| Compound | Symmetry | Case | Functional | Remark | Result |
|---|---|---|---|---|---|
| reaction between surface-bound AlF and H that leaves Al and HF adsorbed on the (321) plane of molybdenum | - | - | optB88-vdW//rev-vdW-DF2 | this method puts whole depositions too far uphill | energy of reaction with all species adsorbed separately 2.02 eV |
| hexagonal PdScGe | P-62m | geometry optimized at the r²SCAN level | r²SCAN + Boltzmann transport with a constant mean free path | not checked against measurements | transverse Lorentz-force magnetoresistance Δρ/ρ (mean over three axes, B × MFP = 100 T nm) 1.9 %; transverse Lorentz-force magnetoresistance Δρ/ρ (mean over three axes, B × MFP = 1000 T nm) 46 %; longitudinal orbital magnetoresistance Δρ/ρ at Bℓ = 100 T nm, averaged over three axes 1.1 %; longitudinal orbital magnetoresistance Δρ/ρ at Bℓ = 1000 T nm, averaged over three axes 20 % |
| amorphous In-Ga-Zn oxide (In:Ga:Zn = 3:1:1) | - | O atom (bonded to 3 In and 1 Ga at 1.87 to 2.35 Å), defect-free, quenched sample 4 | LAK on r²SCAN geometries | such values missed their lab check; a learned potential made the glass | C_Q (e²qQ/h) of ¹⁷O -2.79 MHz |
| gas-phase reaction [AlH2F]2 → 2 AlH2F | - | - | ωB97M-V//PBE0-D3(BJ) | not checked against measurements | Δ_dissH(298 K) 180.6 kJ/mol; reaction Gibbs free energy at 298 K and 1 bar 128 kJ/mol; reaction Gibbs free energy at 500 K and 1 bar 93 kJ/mol; reaction Gibbs free energy at 700 K and 1 bar 60 kJ/mol |
| the reaction SiH3N(C(CH3)(NCH3))(CH3)* → SiH2N(C(CH3)(NCH3))(CH3)* + H* on Ni/Si-terminated NiSi(111) | - | - | r²SCAN+rVV10//rev-vdW-DF2 | the same calculation in rev-vdW-DF2 missed its lab check; the barrier may be too low, as DFT didn't follow the whole path; it probably has a faster way to split | ETS − EIS, with the adsorbed reactant as initial state 0.09 eV; apparent activation energy relative to the gas-phase reactant -2.64 eV |
| parkerite-type Bi₂Pd₃Se₂ | - | r2SCAN-relaxed structure, c < b < a | r²SCAN + SOC + Boltzmann transport with a constant relaxation time | the same calculation in r2SCAN missed its lab check on Hall coefficients for a constant mean free path; the mean Hall coefficient's sign depends on the scattering that is assumed | orientationally averaged weak-field ordinary Hall coefficient at 295 K 0.551 ×10⁻¹⁰ m³/C |
| orthorhombic Os₅Sc₂B₄ | Pbam | after r2SCAN structural relaxation, unit cell with c < a < b | HSE06 | its Fermi surface is small, so slight doping could change this greatly | average carrier speed at the Fermi level 2.40 ×10⁵ m/s |
| free-standing (110) film of 8 cation layers cut from zinc blende (F-43m) AlN | - | indices defined for lattice constants 4.4, 4.4, 4.4 Å, nothing adsorbed | one-shot HSE06 on r²SCAN+rVV10 orbitals and geometries | this method missed its lab check; the k-mesh can miss a band edge | ionisation potential from the bulk valence band maximum averaged over the two faces 7.04 eV |
| (Ca, Si)-codoped w-GaN with Ca on 4.17% and Si on 4.17% of cation sites | - | zero external stress, random alloy modelled by one Ga₄₄Ca₂Si₂N₄₈ SQS | r²SCAN+rVV10 | - | average effective coordination number of N 3.8; mean bond length around N 1.937 angstrom |
| amorphous SiO₂ film surface with an areal OH density of 4.1/nm² | - | reaction O-[C5H15N2Si]* + MoO2Cl2 → O-MoOCl2(O[C5H15N2Si])* at a full inhibitor layer of tris(dimethylamino)(methyl)silane (bound by SiMe(NMe2)3 + H* → SiC5H15N2* + C2H7N; 1.4 per nm²), less one molecule per cell,, in-plane cell area 1.45 nm², pressure of the gas 10 Pa | transition-state theory on HSE06-D3(BJ)//r²SCAN+rVV10 | not checked against measurements; one patch of a glass that a learned potential made; the slab has a lower form; with estimated vibrations | log10[k(400 °C)/s⁻¹] for the adsorbed precursor state reacting -5.4 |
| gas-phase reaction HfCp2Cl2 + Si(OH)(CH3)(OSiH3)2 → Hf(OSi(CH3)(OSiH3)2)CpCl2 + CpH | - | second reactant: a molecular model of a silanol beside a methyl; surface modeled: a low-k organosilicate | ωB97M-V//ωB97X-D3(BJ) | - | κ_Eck at 100 °C for the highest-lying TS 2.9; κ_Eck at 200 °C for the highest-lying TS 1.9; κ_Eck at 300 °C for the highest-lying TS 1.5; κ_Eck at 400 °C for the highest-lying TS 1.4 |
| gaseous Ru(OAc) | - | name: (acetato)ruthenium | ωB97X-D3(BJ) | - | center-to-ligand Ru-O separation 2.218 angstrom; angle between two Ru–O bonds 59 deg |
| C14 Laves phase Au₂K | P6₃/mmc | geometry optimized at the r²SCAN level | PBEsol + Boltzmann transport with a constant mean free path | the same calculation in r2SCAN missed its lab check | apparent carrier concentration from the magnitude of the mean Hall coefficient at 295 K 2.93 ×10²² cm⁻³; Hall mobility at 295 K divided by the mean free path in nm 1.04 cm² V⁻¹ s⁻¹ |
| amorphous oxide with a metal composition of In:Ga:Zn = 2:3:1 | - | O atom (bonded to 2 In and 1 Ga; to 3 In and 1 Ga without the defect; 2.19 Å from the defect) at an O vacancy holding one H (charge +1; as H on metal; the missing O was bonded to 1 In and 2 Ga; nearest metals Ga at 2.0 Å, In at 2.0 Å, Ga at 2.4 Å, Ga at 3.5 Å and Zn at 3.5 Å) | r2SCAN | not checked against measurements; a learned potential made the glass; without the cell's charged background, about 0.2 eV higher per unit of positive charge; with the core hole its sign may differ | initial-state oxygen 1s core-electron binding energy minus its mean value in the film without defects 0.18 eV; O 1s binding energy shift in the initial-state approximation, relative to the same atom without the defect 0.12 eV |
| cubic Cu | Fm-3m | pair of substitutional Mo and Cl atoms on the Cu sublattice, 108-site supercell, pair separation 4.92 Å, ideal site separation 5.05 Å, 1 common host neighbor | r2SCAN | - | change in relaxation volume upon pair formation 0.3 Å^3; largest displacement among the host lattice atoms 0.11 angstrom; QTAIM atomic charge q(Mo) 0.56 e; nearest Mo–Cu separation 2.51 angstrom; distance of the molybdenum atom from its nominal lattice position 0.02 angstrom; QTAIM atomic charge q(Cl) -0.60 e |
| theta-Al2O3 | C2/m | vacancy of O, charge +1, spin 1/2, on the O site with 3 Al at a mean 1.83 Å, about Cs symmetry, nucleus: O with 3 Al at 1.74 to 1.89 Å, 1.74 Å from the atom with the most spin, mean of 2 alike | r²SCAN on HSE06 geometries | this charge is never the stable one; in a test radical the isotropic part was over 25% off the all-electron value | ¹⁷O A_iso -29.8 MHz; axial component of the ¹⁷O hyperfine tensor, (A∥ − A_iso)/2 -6.36 MHz |